Within Boltzmann equation in PET-MAD, on a structure that the potential relaxed and DFT didn't, Be2HfF8 (I-4) (temperature: 300) is found to have an average phonon thermal conductivity at 300 K from Boltzmann transport with an ML potential of 7.64 W m⁻¹ K⁻¹, a largest principal value of the lattice thermal conductivity tensor at 300 K (machine learning interatomic potential, phonon BTE) of 8.53 W m⁻¹ K⁻¹, a MLIP-BTE phonon thermal conductivity at 300 K, minimised over all directions of 5.86 W m⁻¹ K⁻¹, a κL anisotropy (max/min) at 300 K from the phonon BTE with an ML potential of 1.45, a mean phonon thermal conductivity κph at 300 K for isotopically pure material (Boltzmann transport, machine-learned force field) of 7.65 W m⁻¹ K⁻¹ and a MLIP-BTE average phonon linewidth normalized by frequency at 300 K of 1.8 %. Within Boltzmann equation in PET-MAD, on a structure that the potential relaxed and DFT didn't, trigonal rubidium zinc aluminum phosphide RbZnAlP2 (#156) (temperature: 300) is found to have an average phonon thermal conductivity at 300 K from Boltzmann transport with an ML potential of 5.50 W m⁻¹ K⁻¹, a largest principal value of the lattice thermal conductivity tensor at 300 K (machine learning interatomic potential, phonon BTE) of 7.13 W m⁻¹ K⁻¹, a MLIP-BTE phonon thermal conductivity at 300 K, minimised over all directions of 2.23 W m⁻¹ K⁻¹, a κL anisotropy (max/min) at 300 K from the phonon BTE with an ML potential of 3.20, a mean phonon thermal conductivity κph at 300 K for isotopically pure material (Boltzmann transport, machine-learned force field) of 5.58 W m⁻¹ K⁻¹ and a MLIP-BTE average phonon linewidth normalized by frequency at 300 K of 1.6 %. Within Boltzmann equation in PET-MAD, on a structure that the potential relaxed and DFT didn't, Cs2Te (Fm-3m) (temperature: 300) is found to have an average phonon thermal conductivity at 300 K from Boltzmann transport with an ML potential of 0.97 W m⁻¹ K⁻¹, a largest principal value of the lattice thermal conductivity tensor at 300 K (machine learning interatomic potential, phonon BTE) of 0.97 W m⁻¹ K⁻¹, a MLIP-BTE phonon thermal conductivity at 300 K, minimised over all directions of 0.97 W m⁻¹ K⁻¹, a κL anisotropy (max/min) at 300 K from the phonon BTE with an ML potential of 1.00, a mean phonon thermal conductivity κph at 300 K for isotopically pure material (Boltzmann transport, machine-learned force field) of 0.97 W m⁻¹ K⁻¹ and a MLIP-BTE average phonon linewidth normalized by frequency at 300 K of 4.0 %. HfAs2Se2 (P-3m1) (temperature: 300) was studied in Boltzmann equation in PET-MAD, on a structure that the potential relaxed and DFT didn't, where its average phonon thermal conductivity at 300 K from Boltzmann transport with an ML potential equals 10.96 W m⁻¹ K⁻¹, its largest principal value of the lattice thermal conductivity tensor at 300 K (machine learning interatomic potential, phonon BTE) equals 16.24 W m⁻¹ K⁻¹, its MLIP-BTE phonon thermal conductivity at 300 K, minimised over all directions equals 0.40 W m⁻¹ K⁻¹, its κL anisotropy (max/min) at 300 K from the phonon BTE with an ML potential equals 40.79, its mean phonon thermal conductivity κph at 300 K for isotopically pure material (Boltzmann transport, machine-learned force field) equals 11.01 W m⁻¹ K⁻¹ and its MLIP-BTE average phonon linewidth normalized by frequency at 300 K equals 1.8 %. La4Ge2TeI2 (P-3m1) (temperature: 300) was studied in Boltzmann equation in PET-MAD, on a structure that the potential relaxed and DFT didn't, where its average phonon thermal conductivity at 300 K from Boltzmann transport with an ML potential equals 2.59 W m⁻¹ K⁻¹, its largest principal value of the lattice thermal conductivity tensor at 300 K (machine learning interatomic potential, phonon BTE) equals 3.78 W m⁻¹ K⁻¹, its MLIP-BTE phonon thermal conductivity at 300 K, minimised over all directions equals 0.23 W m⁻¹ K⁻¹, its κL anisotropy (max/min) at 300 K from the phonon BTE with an ML potential equals 16.67, its mean phonon thermal conductivity κph at 300 K for isotopically pure material (Boltzmann transport, machine-learned force field) equals 2.63 W m⁻¹ K⁻¹ and its MLIP-BTE average phonon linewidth normalized by frequency at 300 K equals 1.1 %. monoclinic Bi2ScSe4Br (#12) (temperature: 300) was studied in Boltzmann equation in PET-MAD, on a structure that the potential relaxed and DFT didn't, where its average phonon thermal conductivity at 300 K from Boltzmann transport with an ML potential equals 0.98 W m⁻¹ K⁻¹, its largest principal value of the lattice thermal conductivity tensor at 300 K (machine learning interatomic potential, phonon BTE) equals 1.75 W m⁻¹ K⁻¹, its MLIP-BTE phonon thermal conductivity at 300 K, minimised over all directions equals 0.37 W m⁻¹ K⁻¹, its κL anisotropy (max/min) at 300 K from the phonon BTE with an ML potential equals 4.79, its mean phonon thermal conductivity κph at 300 K for isotopically pure material (Boltzmann transport, machine-learned force field) equals 0.99 W m⁻¹ K⁻¹ and its MLIP-BTE average phonon linewidth normalized by frequency at 300 K equals 3.1 %. Within Boltzmann equation in PET-MAD, on a structure that the potential relaxed and DFT didn't, delafossite CuCoO2 (#166) (temperature: 300) is found to have an average phonon thermal conductivity at 300 K from Boltzmann transport with an ML potential of 107.0 W m⁻¹ K⁻¹, a largest principal value of the lattice thermal conductivity tensor at 300 K (machine learning interatomic potential, phonon BTE) of 116.34 W m⁻¹ K⁻¹, a MLIP-BTE phonon thermal conductivity at 300 K, minimised over all directions of 102.34 W m⁻¹ K⁻¹, a κL anisotropy (max/min) at 300 K from the phonon BTE with an ML potential of 1.14, a mean phonon thermal conductivity κph at 300 K for isotopically pure material (Boltzmann transport, machine-learned force field) of 110.48 W m⁻¹ K⁻¹ and a MLIP-BTE average phonon linewidth normalized by frequency at 300 K of 1.5 %. orthorhombic rubidium platinum arsenide Rb2PtAs2 (#63) (temperature: 300) was studied in Boltzmann equation in PET-OMAD, on a structure that the potential relaxed and DFT didn't, where its average phonon thermal conductivity at 300 K from Boltzmann transport with an ML potential equals 0.51 W m⁻¹ K⁻¹, its largest principal value of the lattice thermal conductivity tensor at 300 K (machine learning interatomic potential, phonon BTE) equals 0.67 W m⁻¹ K⁻¹, its MLIP-BTE phonon thermal conductivity at 300 K, minimised over all directions equals 0.40 W m⁻¹ K⁻¹, its κL anisotropy (max/min) at 300 K from the phonon BTE with an ML potential equals 1.67, its mean phonon thermal conductivity κph at 300 K for isotopically pure material (Boltzmann transport, machine-learned force field) equals 0.51 W m⁻¹ K⁻¹ and its MLIP-BTE average phonon linewidth normalized by frequency at 300 K equals 4.9 %. Within Boltzmann equation in PET-MAD, on a structure that the potential relaxed and DFT didn't, rhombohedral Ca7SCl12 (#148) (temperature: 300) is found to have an average phonon thermal conductivity at 300 K from Boltzmann transport with an ML potential of 1.37 W m⁻¹ K⁻¹, a largest principal value of the lattice thermal conductivity tensor at 300 K (machine learning interatomic potential, phonon BTE) of 1.73 W m⁻¹ K⁻¹, a MLIP-BTE phonon thermal conductivity at 300 K, minimised over all directions of 1.20 W m⁻¹ K⁻¹, a κL anisotropy (max/min) at 300 K from the phonon BTE with an ML potential of 1.44, a mean phonon thermal conductivity κph at 300 K for isotopically pure material (Boltzmann transport, machine-learned force field) of 1.39 W m⁻¹ K⁻¹ and a MLIP-BTE average phonon linewidth normalized by frequency at 300 K of 2.8 %. Within Boltzmann equation in PET-MAD, on a structure that the potential relaxed and DFT didn't, LiTaS2 (P63/mmc) (temperature: 300) is found to have an average phonon thermal conductivity at 300 K from Boltzmann transport with an ML potential of 5.29 W m⁻¹ K⁻¹, a largest principal value of the lattice thermal conductivity tensor at 300 K (machine learning interatomic potential, phonon BTE) of 6.90 W m⁻¹ K⁻¹, a MLIP-BTE phonon thermal conductivity at 300 K, minimised over all directions of 2.06 W m⁻¹ K⁻¹, a κL anisotropy (max/min) at 300 K from the phonon BTE with an ML potential of 3.35, a mean phonon thermal conductivity κph at 300 K for isotopically pure material (Boltzmann transport, machine-learned force field) of 5.31 W m⁻¹ K⁻¹ and a MLIP-BTE average phonon linewidth normalized by frequency at 300 K of 3.0 %. tetragonal La2ZnO2S2 (#137) (temperature: 300) was studied in Boltzmann equation in PET-MAD, on a structure that the potential relaxed and DFT didn't, where its average phonon thermal conductivity at 300 K from Boltzmann transport with an ML potential equals 7.26 W m⁻¹ K⁻¹, its largest principal value of the lattice thermal conductivity tensor at 300 K (machine learning interatomic potential, phonon BTE) equals 9.42 W m⁻¹ K⁻¹, its MLIP-BTE phonon thermal conductivity at 300 K, minimised over all directions equals 2.95 W m⁻¹ K⁻¹, its κL anisotropy (max/min) at 300 K from the phonon BTE with an ML potential equals 3.19, its mean phonon thermal conductivity κph at 300 K for isotopically pure material (Boltzmann transport, machine-learned force field) equals 7.35 W m⁻¹ K⁻¹ and its MLIP-BTE average phonon linewidth normalized by frequency at 300 K equals 1.6 %. orthorhombic barium mercury telluride BaHgTe2 (#62) (temperature: 300) was studied in Boltzmann equation in PET-MAD, on a structure that the potential relaxed and DFT didn't, where its average phonon thermal conductivity at 300 K from Boltzmann transport with an ML potential equals 0.69 W m⁻¹ K⁻¹, its largest principal value of the lattice thermal conductivity tensor at 300 K (machine learning interatomic potential, phonon BTE) equals 1.00 W m⁻¹ K⁻¹, its MLIP-BTE phonon thermal conductivity at 300 K, minimised over all directions equals 0.49 W m⁻¹ K⁻¹, its κL anisotropy (max/min) at 300 K from the phonon BTE with an ML potential equals 2.04, its mean phonon thermal conductivity κph at 300 K for isotopically pure material (Boltzmann transport, machine-learned force field) equals 0.70 W m⁻¹ K⁻¹ and its MLIP-BTE average phonon linewidth normalized by frequency at 300 K equals 3.9 %. monoclinic lanthanum niobium oxide LaNbO4 (#15) (temperature: 300) was studied in Boltzmann equation in PET-MAD, on a structure that the potential relaxed and DFT didn't, where its average phonon thermal conductivity at 300 K from Boltzmann transport with an ML potential equals 3.19 W m⁻¹ K⁻¹, its largest principal value of the lattice thermal conductivity tensor at 300 K (machine learning interatomic potential, phonon BTE) equals 3.61 W m⁻¹ K⁻¹, its MLIP-BTE phonon thermal conductivity at 300 K, minimised over all directions equals 2.43 W m⁻¹ K⁻¹, its κL anisotropy (max/min) at 300 K from the phonon BTE with an ML potential equals 1.49, its mean phonon thermal conductivity κph at 300 K for isotopically pure material (Boltzmann transport, machine-learned force field) equals 3.19 W m⁻¹ K⁻¹ and its MLIP-BTE average phonon linewidth normalized by frequency at 300 K equals 3.2 %. tetragonal Li2Be2AsP (#129) (temperature: 300) was studied in Boltzmann equation in PET-MAD, on a structure that the potential relaxed and DFT didn't, where its average phonon thermal conductivity at 300 K from Boltzmann transport with an ML potential equals 6.24 W m⁻¹ K⁻¹, its largest principal value of the lattice thermal conductivity tensor at 300 K (machine learning interatomic potential, phonon BTE) equals 8.14 W m⁻¹ K⁻¹, its MLIP-BTE phonon thermal conductivity at 300 K, minimised over all directions equals 2.45 W m⁻¹ K⁻¹, its κL anisotropy (max/min) at 300 K from the phonon BTE with an ML potential equals 3.32, its mean phonon thermal conductivity κph at 300 K for isotopically pure material (Boltzmann transport, machine-learned force field) equals 6.30 W m⁻¹ K⁻¹ and its MLIP-BTE average phonon linewidth normalized by frequency at 300 K equals 2.6 %. Within Boltzmann equation in PET-MAD, on a structure that the potential relaxed and DFT didn't, tetragonal ordered PtSe0.25S0.75 (#115) (temperature: 300) is found to have an average phonon thermal conductivity at 300 K from Boltzmann transport with an ML potential of 41.97 W m⁻¹ K⁻¹, a largest principal value of the lattice thermal conductivity tensor at 300 K (machine learning interatomic potential, phonon BTE) of 46.95 W m⁻¹ K⁻¹, a MLIP-BTE phonon thermal conductivity at 300 K, minimised over all directions of 32 W m⁻¹ K⁻¹, a κL anisotropy (max/min) at 300 K from the phonon BTE with an ML potential of 1.47, a mean phonon thermal conductivity κph at 300 K for isotopically pure material (Boltzmann transport, machine-learned force field) of 42.93 W m⁻¹ K⁻¹ and a MLIP-BTE average phonon linewidth normalized by frequency at 300 K of 0.3 %. tetragonal cesium uranium oxide Cs4UO5 (#87) (temperature: 300) was studied in Boltzmann equation in PET-OMat, on a structure that the potential relaxed and DFT didn't, where its average phonon thermal conductivity at 300 K from Boltzmann transport with an ML potential equals 1.01 W m⁻¹ K⁻¹, its largest principal value of the lattice thermal conductivity tensor at 300 K (machine learning interatomic potential, phonon BTE) equals 1.77 W m⁻¹ K⁻¹, its MLIP-BTE phonon thermal conductivity at 300 K, minimised over all directions equals 0.63 W m⁻¹ K⁻¹, its κL anisotropy (max/min) at 300 K from the phonon BTE with an ML potential equals 2.79, its mean phonon thermal conductivity κph at 300 K for isotopically pure material (Boltzmann transport, machine-learned force field) equals 1.01 W m⁻¹ K⁻¹ and its MLIP-BTE average phonon linewidth normalized by frequency at 300 K equals 5.4 %. Within Boltzmann equation in PET-MAD, on a structure that the potential relaxed and DFT didn't, trigonal BiPO4 (temperature: 300) is found to have an average phonon thermal conductivity at 300 K from Boltzmann transport with an ML potential of 1.09 W m⁻¹ K⁻¹, a largest principal value of the lattice thermal conductivity tensor at 300 K (machine learning interatomic potential, phonon BTE) of 1.60 W m⁻¹ K⁻¹, a MLIP-BTE phonon thermal conductivity at 300 K, minimised over all directions of 0.83 W m⁻¹ K⁻¹, a κL anisotropy (max/min) at 300 K from the phonon BTE with an ML potential of 1.94, a mean phonon thermal conductivity κph at 300 K for isotopically pure material (Boltzmann transport, machine-learned force field) of 1.09 W m⁻¹ K⁻¹ and a MLIP-BTE average phonon linewidth normalized by frequency at 300 K of 6.1 %. Within Boltzmann equation in PET-MAD, on a structure that the potential relaxed and DFT didn't, rhombohedral sodium yttrium oxide NaYO2 (#166) (temperature: 300, grain: 20) is found to have an average phonon thermal conductivity at 300 K from Boltzmann transport with an ML potential of 6.93 W m⁻¹ K⁻¹, a largest principal value of the lattice thermal conductivity tensor at 300 K (machine learning interatomic potential, phonon BTE) of 8.82 W m⁻¹ K⁻¹, a MLIP-BTE phonon thermal conductivity at 300 K, minimised over all directions of 3.17 W m⁻¹ K⁻¹, a κL anisotropy (max/min) at 300 K from the phonon BTE with an ML potential of 2.78, a mean phonon thermal conductivity κph at 300 K for isotopically pure material (Boltzmann transport, machine-learned force field) of 6.94 W m⁻¹ K⁻¹ and a MLIP-BTE average phonon linewidth normalized by frequency at 300 K of 2.7 %. RbInMo2O8 (R-3) (temperature: 300) was studied in Boltzmann equation in PET-MAD, on a structure that the potential relaxed and DFT didn't, where its average phonon thermal conductivity at 300 K from Boltzmann transport with an ML potential equals 1.12 W m⁻¹ K⁻¹, its largest principal value of the lattice thermal conductivity tensor at 300 K (machine learning interatomic potential, phonon BTE) equals 1.38 W m⁻¹ K⁻¹, its MLIP-BTE phonon thermal conductivity at 300 K, minimised over all directions equals 0.61 W m⁻¹ K⁻¹, its κL anisotropy (max/min) at 300 K from the phonon BTE with an ML potential equals 2.25, its mean phonon thermal conductivity κph at 300 K for isotopically pure material (Boltzmann transport, machine-learned force field) equals 1.13 W m⁻¹ K⁻¹ and its MLIP-BTE average phonon linewidth normalized by frequency at 300 K equals 5.3 %. Within Boltzmann equation in PET-MAD (on a structure that the potential relaxed and DFT didn't), rhombohedral Bi2Se3 (temperature: 300) is found to have an average phonon thermal conductivity at 300 K from Boltzmann transport with an ML potential of 1.80 W m⁻¹ K⁻¹, a largest principal value of the lattice thermal conductivity tensor at 300 K (machine learning interatomic potential, phonon BTE) of 2.40 W m⁻¹ K⁻¹, a MLIP-BTE phonon thermal conductivity at 300 K, minimised over all directions of 0.80 W m⁻¹ K⁻¹, a κL anisotropy (max/min) at 300 K from the phonon BTE with an ML potential of 3.08, a mean phonon thermal conductivity κph at 300 K for isotopically pure material (Boltzmann transport, machine-learned force field) of 1.80 W m⁻¹ K⁻¹ and a MLIP-BTE average phonon linewidth normalized by frequency at 300 K of 3.9 %. As measured, it has a thermal conductivity of 2.4 W/(m K) (tetradymite, 300 K). Within Boltzmann equation in PET-MAD, on a structure that the potential relaxed and DFT didn't, tetragonal PbSeO4 (#88) (temperature: 300) is found to have an average phonon thermal conductivity at 300 K from Boltzmann transport with an ML potential of 1.27 W m⁻¹ K⁻¹, a largest principal value of the lattice thermal conductivity tensor at 300 K (machine learning interatomic potential, phonon BTE) of 1.50 W m⁻¹ K⁻¹, a MLIP-BTE phonon thermal conductivity at 300 K, minimised over all directions of 0.81 W m⁻¹ K⁻¹, a κL anisotropy (max/min) at 300 K from the phonon BTE with an ML potential of 1.86, a mean phonon thermal conductivity κph at 300 K for isotopically pure material (Boltzmann transport, machine-learned force field) of 1.28 W m⁻¹ K⁻¹ and a MLIP-BTE average phonon linewidth normalized by frequency at 300 K of 4.0 %. rhombohedral rubidium silver phosphide Rb3Ag3P2 (#166) (temperature: 300) was studied in Boltzmann equation in PET-MAD, on a structure that the potential relaxed and DFT didn't, where its average phonon thermal conductivity at 300 K from Boltzmann transport with an ML potential equals 0.65 W m⁻¹ K⁻¹, its largest principal value of the lattice thermal conductivity tensor at 300 K (machine learning interatomic potential, phonon BTE) equals 0.68 W m⁻¹ K⁻¹, its MLIP-BTE phonon thermal conductivity at 300 K, minimised over all directions equals 0.63 W m⁻¹ K⁻¹, its κL anisotropy (max/min) at 300 K from the phonon BTE with an ML potential equals 1.09, its mean phonon thermal conductivity κph at 300 K for isotopically pure material (Boltzmann transport, machine-learned force field) equals 0.65 W m⁻¹ K⁻¹ and its MLIP-BTE average phonon linewidth normalized by frequency at 300 K equals 5.3 %. Within Boltzmann equation in PET-MAD, on a structure that the potential relaxed and DFT didn't, Cs2Cu2TiSe4 (P42/mcm) (temperature: 300) is found to have an average phonon thermal conductivity at 300 K from Boltzmann transport with an ML potential of 1.17 W m⁻¹ K⁻¹, a largest principal value of the lattice thermal conductivity tensor at 300 K (machine learning interatomic potential, phonon BTE) of 1.33 W m⁻¹ K⁻¹, a MLIP-BTE phonon thermal conductivity at 300 K, minimised over all directions of 0.85 W m⁻¹ K⁻¹, a κL anisotropy (max/min) at 300 K from the phonon BTE with an ML potential of 1.56, a mean phonon thermal conductivity κph at 300 K for isotopically pure material (Boltzmann transport, machine-learned force field) of 1.19 W m⁻¹ K⁻¹ and a MLIP-BTE average phonon linewidth normalized by frequency at 300 K of 2.5 %. Within Boltzmann equation in PET-OMat, on a structure that the potential relaxed and DFT didn't, Cs2U2O7 (C2/m) (temperature: 300) is found to have an average phonon thermal conductivity at 300 K from Boltzmann transport with an ML potential of 1.31 W m⁻¹ K⁻¹, a largest principal value of the lattice thermal conductivity tensor at 300 K (machine learning interatomic potential, phonon BTE) of 1.85 W m⁻¹ K⁻¹, a MLIP-BTE phonon thermal conductivity at 300 K, minimised over all directions of 0.67 W m⁻¹ K⁻¹, a κL anisotropy (max/min) at 300 K from the phonon BTE with an ML potential of 2.76, a mean phonon thermal conductivity κph at 300 K for isotopically pure material (Boltzmann transport, machine-learned force field) of 1.31 W m⁻¹ K⁻¹ and a MLIP-BTE average phonon linewidth normalized by frequency at 300 K of 4.2 %.